Computed values

orthorhombic BeSiN2 (Pna21), Fe on Be's site, in the growth that favours it most / r2SCAN with HSE06 band edges / formation energy ΔE_f with the Fermi level at the center of the bandgap 2.03 eV
2H-MoS2 (P63/mmc), Re on Mo's site / HSE06 (remark: the donor level of Re_Mo is probably too deep) / total magnetisation (charge state +1) 0 Bohr magnetons / total magnetisation (charge state 0) 1 Bohr magnetons
orthorhombic CsErSe3Zn (Cmcm, #63), Zn vacancy (V_{Zn}) / r2SCAN+rVV10 with HSE06 band edges / zero-phonon line energy E_ZPL for capture of an electron by the defect with charge -1 1.98 eV / d_FC (electron capture, initial charge state -1) 0.62 eV / ⟨ħω⟩ (e⁻ capture, initial q = -1) 15 meV / lower bound to the Huang-Rhys S factor for electron capture at a centre in charge state -1 41.0 / classical ΔE_b for nonradiative electron capture at charge -1 0.74 eV / peak emission energy E_em for electron capture at charge -1 (if radiative) 1.35 eV
sinoite (N2OSi2), O–O defect pair (O_{N}–O_{N}) / r²SCAN (remark: the host may rearrange around O_N–O_N(0)) / binding energy of the complex ((O_{N}–O_{N})^0 formed from O_{N}^-1 + O_{N}^+1, > 0 is attractive) 1.95 eV
tetragonal Se3Sr (P-421m, #113), neutral Sr vacancy (V_{Sr}), in the strontium-rich limit / r2SCAN+rVV10 / formation energy 6.39 eV
(001) orthorhombic EuNi2P4 surface (Fddd, #70), top layer Eu, then 2 P and, on the other side, top layer 2 P, then Ni / r²SCAN / mean specific surface energy 0.97 J/m^2 / mean direction-averaged surface stress (tensile positive) -1.0 N/m
cubic Ga4Ir4Sr3 (I-43m, #217), single copper impurity atom / r²SCAN (remark: it replaces Ir) / solution energy at the solubility limit -0.14 eV / solute misfit volume -0.4 Å³ per solute atom
(112) tetragonal AgCdCuS4Si surface (I-4, #82), top layer S, then AgCuCdSi, from the bulk band edges / HSE06 / electron affinity 5.10 eV